gaseous ReH (name: rhenium monohydride) was studied in ωB97M-V//ωB97X-D3(BJ), where its Re 6s character of the vertically ionized orbital equals 70 %, its Re 5d character of the vertically ionized orbital equals 28 % and its root-mean-square radius of the orbital emptied on vertical ionisation equals 1.7 Å.
Within ωB97M-V//ωB97X-D3(BJ), gaseous ReMe (name: methylrhenium) is found to have a Re 6s character of the vertically ionized orbital of 71 %, a Re 5d character of the vertically ionized orbital of 27 % and a root-mean-square radius of the orbital emptied on vertical ionisation of 1.8 Å.